| crystal | space group | system | functional | result |
|---|---|---|---|---|
| Mg3Rh3Bi | R-3m | As substituting for Bi, 1 in 4 | DFT-r2SCAN | unit-cell edge length a 8.794 angstrom; unit-cell parameter c 5.419 angstrom; average distance from the impurity site to the 6 nearest atoms 2.572 angstrom; relative change in volume per atom -2.329 % |
| Ba2Mg2AsPO | No. 63 | - | DFT-HSE06 | ΔH_mix relative to Ba2Mg2As2O (I4/mmm) and Ba2Mg2P2O (I4/mmm) 3.012 meV atom⁻¹ |
| MgVN2 | R-3m | - | DFT-HSE06 | maximum spin magnetic moment on a single atom 0.910 μB |
| ScTaCr4 | F-43m | Hf substituting for Sc, 1 in 4 | mBEEF | density of electronic states g(E) within roughly 0.4 eV on either side of the Fermi level 0.627 states/eV per atom |
| Hf5MoCu2 | No. 69 | - | DFT (LDA) | density of electronic states g(E) within roughly 0.4 eV on either side of the Fermi level 0.997 states/eV per atom |
| Ni2ZrGe2 | No. 139 | zinc replacing germanium, 1 out of 10 | DFT-r2SCAN | substitutional energy 0.91 eV |
| La8Ru3Pt2 | No. 2 | - | r²SCAN+SOC | density of electronic states g(E) within roughly 0.4 eV on either side of the Fermi level 0.672 states/eV per atom |
| Y3Rh2AgIn3 | No. 189 | - | DFT-PBEsol | density of electronic states g(E) within roughly 0.4 eV on either side of the Fermi level 0.596 states/eV per atom |
| (001) LaNiAu2 surface | No. 63 | film thickness 15.0 Å | r²SCAN+rVV10 | vacuum work function 4.42 eV |
| YTi2Al4 | No. 139 | neutral interstitial nitrogen, 28-atom host supercell | DFT-HSE06 | density of electronic states g(E) within roughly 0.4 eV on either side of the Fermi level 0.553 states/eV per atom |
| rubidium hexafluorozirconate | No. 164 | sulfur replacing fluorine, 1 out of 18 | DFT-r2SCAN | substitutional energy 5.65 eV |
| Ga2SiS | No. 122 | - | DFT-r2SCAN | Voigt–Reuss–Hill shear modulus 40.30 GPa; polycrystalline Young's modulus (Hill) 101.0 GPa; c11 102.0 GPa; c12 53.62 GPa; c13 47.52 GPa; c33 110.9 GPa |
| NaLi3Be4Sb4 | I4mm | - | DD-RSH-CAM | calculated energy band gap 1.14 eV |
| Mg8AuAl2 | No. 71 | neutral interstitial hydrogen, relative to the pure elements, supercell of 44 atoms | DFT-r2SCAN | E_form 0.08 eV |
| (0001) elemental iron surface | No. 166 | film thickness 7.7 Å | DFT-PBEsol | mean NN distance 2.362 angstrom; z_max − z_min of the slab's atomic positions 5.736 angstrom; smallest interatomic separation 2.362 angstrom |
| (101) ZrCo2Ni4 surface | No. 139 | film thickness 3.7 Å | DFT-HSE06 | magnetization M 0.94 μB/atom |